[r2SCAN meta-GGA] ZrAu3Zn2 (space group P-3m1): nearest-neighbour Au–Zn distance = 2.61 Å, nearest-neighbour Zr–Au distance = 2.84 Å
[r2SCAN+rVV10] KBBr4 (space group Pmn21): nearest-neighbour B–Br distance = 2.03 Å, nearest-neighbour K–Br distance = 3.19 Å